Calculations on SrY2S4 (space group #10) with hybrid DFT (HSE06) yield a mean distance from S to its 4 nearest neighbours of 2.807 Å.
With DFT (r2SCAN), we obtain for ordered Cu2GeSe1.5S1.5 (space group #25) (2 + 2 superlattice) a mean distance from S to its 4 nearest neighbours of 2.292 Å.
With DFT (PBEsol), we obtain for ordered La2Se1.5S1.5 (space group #2) (2 + 2 superlattice) a mean distance from S to its 4 nearest neighbours of 2.931 Å.
Calculations on CuHg2GaSe2S2 (space group Fmm2) (1 + 1 superlattice) with DFT (r2SCAN) yield a mean distance from S to its 4 nearest neighbours of 2.447 Å.